Within DFT-PBEsol, NpFe2Ge2 (I4/mmm, #139) (remark: doubtful) is found to have an E_form of -0.14 eV/atom.
Within DFT-PBEsol, a (1 0 0)-oriented Y3Te2Se surface (I4/mmm, #139) (film 8.4 angstroms in thickness) is found to have a work function of 3.21 eV.